First-principles data

ZrTiPb2 (Pmma), +1% uniaxial strain along [100]
functional: PBE
density of states within about 0.2 eV of the Fermi level: 0.519 states/eV per atom